Calculated properties

According to r2SCAN, Fe2Ge2O7Tl2 in No. 40 has a total magnetic moment per atom of 0.00 Bohr magnetons per atom.